orthorhombic BaFe2(P2O7)F2 in Pmmn by r2SCAN+U (remark: without scattering by spins) → lattice thermal conductivity along a at 300 K by the Boltzmann equation in r2SCAN+U 1.83 W/(m K), lattice thermal conductivity along b at 300 K by the Boltzmann equation in r2SCAN+U 2.06 W/(m K), lattice thermal conductivity along c at 300 K by the Boltzmann equation in r2SCAN+U 2.00 W/(m K), lattice thermal conductivity in its best direction at 300 K by the Boltzmann equation in r2SCAN+U 2.06 W/(m K), mean lattice thermal conductivity with one isotope of each element at 300 K by the Boltzmann equation in r2SCAN+U 1.97 W/(m K)
triclinic Na4Ni5O10 in P-1 by r2SCAN+U (remark: without scattering by spins) → lattice thermal conductivity along a at 300 K by the Boltzmann equation in r2SCAN+U 9.74 W/(m K), lattice thermal conductivity along b at 300 K by the Boltzmann equation in r2SCAN+U 6.13 W/(m K), lattice thermal conductivity along c at 300 K by the Boltzmann equation in r2SCAN+U 7.20 W/(m K), lattice thermal conductivity in its best direction at 300 K by the Boltzmann equation in r2SCAN+U 10.77 W/(m K), mean lattice thermal conductivity with one isotope of each element at 300 K by the Boltzmann equation in r2SCAN+U 8.45 W/(m K)